Calculated properties

compound  case  theory  remark  result
fluorinated (110) face of rutile-phase SnO2 carrying 9.3 fluorine atoms per square nanometer  reaction Sn* + 4 F* + 2 Ga(NMe2)3(g) → Sn vacancy + SnF2(NMe2)2(g) + 2 GaF(NMe2)2(g) at a top Sn atom (originally bonded to 5 O and 1 F), 1.29 nm² cell  rev-vdW-DF2//r²SCAN+rVV10  r2SCAN+rVV10 missed its lab check on which materials etch; sensitive to the slab's thickness  overall reaction energy per atom removed 4.01 eV
the gas-phase abstraction Ir(EtCp)(CO)2 + OH → Ir(cyclo[C(CHCH3)CHCHCHCH])(CO)2 + H2O  -  PW6B95-D3(BJ)//ωB97X-D3(BJ)  the same calculation in ωB97M-V missed its lab check on activation energies  activation enthalpy ΔH‡ at 298 K for the doublet pathway from isolated reactants -25.5 kJ mol⁻¹
migration of the Si atom deeper into Nb at its (110) surface  1.6 Si atoms/nm², from its most stable site on the surface to that 2.15 to 4.3 Å deep  RPBE + harmonic transition-state theory on rescaled rev-vdW-DF2 geometries and vibrations  not checked against measurements; a lower route may have been missed; the saddle leads to a state with a displaced host atom  decimal logarithm of the rate constant k in reciprocal seconds at 200 °C -23.4; decimal logarithm of the rate constant k in reciprocal seconds at 300 °C -17.1; decimal logarithm of the rate constant k in reciprocal seconds at 400 °C -12.8
(CH3)3CNH2 adsorbed on the (110) face of molybdenum with an existing adlayer of 2.3 acac/nm²  1.75 nm² cell, acac: acetylacetonate  rev-vdW-DF2  this method missed its lab check on clean surfaces; the layer has a lower arrangement that the search missed  E_ads (negative if bound) -0.91 eV